DFT results

According to DFT (r2SCAN), hexagonal PdZrGe (P6_3mc) has a (ρλ)_c of 43.04 10⁻¹⁶ Ω m².